Compound & Space group & Case & Theory & Average DOS within approximately ±0.2 eV of the Fermi level [states/eV per atom] & Spin polarisation near the Fermi level [%] & Largest on-site spin moment [Bohr magnetons] \\
\hline
Ag2TiCrS4 & P2/m, #10 & lattice parameters set to Na2TiCrS4 values & SCAN & 0.469 & 99.97 & 3.186 \\